{"formula": "O12P3SnTa", "sg": "R3c, No. 161", "xc": "r2SCAN meta-GGA", "mass density [g/cm³]": 3.98}
{"formula": "Ba4SrZn", "sg": "P4/mmm, No. 123", "xc": "r2SCAN meta-GGA", "mass density [g/cm³]": 3.63}
{"formula": "MnN3Sr", "sg": "Cmcm, No. 63", "xc": "r2SCAN meta-GGA", "mass density [g/cm³]": 4.50}
{"formula": "GeSi2Sr2", "sg": "C2/m, No. 12", "xc": "r2SCAN meta-GGA", "mass density [g/cm³]": 3.90}
{"formula": "Fe6SiSn", "sg": "P4/mmm, No. 123", "xc": "r2SCAN meta-GGA", "mass density [g/cm³]": 7.91}
{"formula": "Au3PdSb4Sr2", "sg": "P-4m2, No. 115", "xc": "r²SCAN+rVV10", "mass density [g/cm³]": 9.08}
{"formula": "GdMoO4", "sg": "I41/amd", "xc": "r²SCAN+U", "mass density [g/cm³]": 5.95}
{"formula": "AgLaS3Sr", "sg": "Cmcm, No. 63", "xc": "r²SCAN+rVV10", "remark": "elastically unstable", "mass density [g/cm³]": 4.85}
{"formula": "F5PdPt", "sg": "C2/c, No. 15", "xc": "r2SCAN meta-GGA", "mass density [g/cm³]": 5.93}
{"formula": "Mg3AlSn2", "sg": "Cmmm", "xc": "r2SCAN meta-GGA", "remark": "elastically unstable", "mass density [g/cm³]": 4.29}
{"formula": "BaCaS3Zn", "sg": "Cmcm, No. 63", "xc": "r2SCAN meta-GGA", "remark": "elastically unstable", "mass density [g/cm³]": 3.81}
{"formula": "Ga3PtSr2Zn4", "sg": "P-4m2, No. 115", "xc": "r2SCAN meta-GGA", "mass density [g/cm³]": 7.00}
{"formula": "Ag2Ca5Sn5", "sg": "C2/m, No. 12", "xc": "r2SCAN meta-GGA", "mass density [g/cm³]": 5.18}
{"formula": "Pb3Y", "sg": "Pm-3m, No. 221", "xc": "r2SCAN meta-GGA", "remark": "elastically unstable", "mass density [g/cm³]": 10.3}
{"formula": "In5MgSn4", "sg": "P4/mmm, No. 123", "xc": "r2SCAN meta-GGA", "remark": "elastically unstable", "mass density [g/cm³]": 6.79}
{"formula": "AgO6P2", "sg": "Cmcm, No. 63", "xc": "r2SCAN meta-GGA", "mass density [g/cm³]": 3.89}
{"formula": "U3CrSb5", "sg": "P63/mcm", "xc": "r2SCAN meta-GGA", "mass density [g/cm³]": 9.92}
{"formula": "Ge4Mo3U2", "sg": "P21/c, No. 14", "xc": "r2SCAN meta-GGA", "mass density [g/cm³]": 10.8}
{"formula": "BaIrO5Zn", "sg": "C2/c, No. 15", "xc": "r2SCAN meta-GGA", "mass density [g/cm³]": 7.08}
{"formula": "Ba4O12Ti3Zr", "sg": "I4mm, No. 107", "xc": "r2SCAN meta-GGA", "mass density [g/cm³]": 6.06}
{"formula": "Ba2O6PrRu", "sg": "C2/m, No. 12", "xc": "r2SCAN meta-GGA", "mass density [g/cm³]": 6.53}
{"formula": "BiZr2", "sg": "I4/mmm, No. 139", "xc": "r2SCAN meta-GGA", "remark": "elastically unstable", "mass density [g/cm³]": 9.09}
{"formula": "spinel Co2FeS4", "xc": "r2SCAN meta-GGA", "mass density [g/cm³]": 4.65}
{"formula": "Ba2OSe", "sg": "Cmc21, No. 36", "xc": "r²SCAN+rVV10", "mass density [g/cm³]": 4.83}
{"formula": "Cu2LaZn2", "sg": "I4/mmm, No. 139", "xc": "r2SCAN meta-GGA", "remark": "elastically unstable", "mass density [g/cm³]": 7.28}
{"formula": "In2Te2Se", "sg": "I41md", "xc": "r²SCAN+rVV10", "remark": "elastically unstable", "mass density [g/cm³]": 4.68}
{"formula": "BaCa6Sr6", "sg": "P6/mmm, No. 191", "xc": "r2SCAN meta-GGA", "mass density [g/cm³]": 2.16}
{"formula": "Cu3O11V2", "sg": "C2/m, No. 12", "xc": "r2SCAN meta-GGA", "mass density [g/cm³]": 3.56}
{"formula": "La3CoGa2", "sg": "C2/c", "xc": "r2SCAN meta-GGA", "mass density [g/cm³]": 6.52}
{"formula": "GeMoO6Sn", "sg": "P42nm, No. 102", "xc": "r2SCAN meta-GGA", "mass density [g/cm³]": 6.46}
{"formula": "SrSnN2", "sg": "I-42d", "xc": "r2SCAN meta-GGA", "remark": "elastically unstable", "mass density [g/cm³]": 5.72}
{"formula": "AgIrSr4", "sg": "C2/c, No. 15", "xc": "r2SCAN meta-GGA", "mass density [g/cm³]": 5.14}